tetragonal CoMnScSi2 in #119 | r2SCAN | volume dependence of the magnetic moment, ∂ln m/∂ln V 1.08 | bulk modulus under hydrostatic loading 140 GPa
trigonal ordered Cs0.5K0.5Se0.5S0.5 in #156 | r²SCAN+rVV10 | electron effective mass m_n* (density of states) 0.57 m_0 | electron effective density of states (Nc) at 300 K 1.1e+19 cm⁻³ | E_CB2 − E_CB1 2.27 eV | hole mass 3.5 m_0 | valence band DOS mass 11 m_0 | effective density of states at the valence band edge at 300 K 9.6e+20 cm⁻³
tetragonal Ni4ScAs2 in #136 | r2SCAN | ε″ (interband, 0.5 eV) 104 | ε″ (interband, 0.75 eV) 57 | ε″ (interband, 1 eV) 32 | ε″ (interband, 1.25 eV) 24 | ε″ (interband, 1.5 eV) 20 | ε″ (interband, 2 eV) 13
orthorhombic AgPt5Pd2 in #55 | r2SCAN | mean net atomic charge of Pd from Bader analysis 0.14 e | mean net atomic charge of Pt from Bader analysis -0.11 e | mean net atomic charge of Ag from Bader analysis 0.27 e
rhombohedral MnSrF6 in #166 | r²SCAN+U | electron effective mass m_n* (density of states) 12 m_0 | electron effective density of states (Nc) at 300 K 9.9e+20 cm⁻³ | energy offset of the next same-spin conduction band 0.00 eV | separation between E_c↑ and E_c↓ 0.68 eV | hole mass 4.3 m_0 | valence band DOS mass 6.5 m_0
Sr2Pd5Zn5 in Pmmm | r2SCAN | calculated band gap E_g 0.00 eV
triclinic CrMgSF5 in #2 | r²SCAN+U | m_h* along a 0.42 m_0
tetragonal Pt3TiLa2Ge4 in #115 | r2SCAN | La 5d PDOS at E_F (states/eV/La atom) 0.44 | La 4f PDOS at E_F (states/eV/La atom) 0.073 | Ti 3d PDOS at E_F (states/eV/Ti atom) 1.27 | Pt 5d PDOS at E_F (states/eV/Pt atom) 0.23 | Ge 4s PDOS at E_F (states/eV/Ge atom) 0.031 | Ge 4p PDOS at E_F (states/eV/Ge atom) 0.24